Computed values

C10H19Br2N3 (P21, no. 4) | r2SCAN+rVV10 | elastic constant C11: 20.5 GPa | elastic constant C12: 9.1 GPa | elastic constant C13: 8.1 GPa | elastic constant C22: 14.2 GPa | elastic constant C23: 11.4 GPa | elastic constant C33: 21.7 GPa
HoRh (Pm-3m) | r2SCAN | elastic constant C11: 175 GPa | elastic constant C12: 99.2 GPa | elastic constant C44: 39.4 GPa